* Ga2CoMn (P4/mmm): r2SCAN meta-GGA Re(ε) at 633 nm 4.0, ε2 at 633 nm 16
* Ni2YBaP2 (P-3m1): r2SCAN meta-GGA Re(ε) at 633 nm -0.97, ε2 at 633 nm 9.0
* ZnHf3C2 (P6_3/mmc): r2SCAN meta-GGA Re(ε) at 633 nm -2.2, ε2 at 633 nm 13
* In2Rh3Mg3 (Pmmm): r2SCAN meta-GGA Re(ε) at 633 nm -5.8, ε2 at 633 nm 14